Simulation summary

We ran r2SCAN + spin-orbit coupling on NaCSO₃Cl₃·H₂O [P2₁/c] and found that its SOC-induced valence-band spin splitting is 0.00 meV, its valence-band linear Rashba/Dresselhaus spin-splitting coefficient is 0.00 eV Å, its conduction-band spin splitting is 0.00 meV and its conduction-band spin-splitting coefficient α is 0.00 eV Å.

When YAgSnS3 [Pnma] is calculated with HSE06, the theoretical E_g (direct) is 2.31 eV, the bandgap calculated with spin–orbit coupling (SOC) is 2.26 eV and the theoretical SOC-corrected minimum direct gap is 2.28 eV.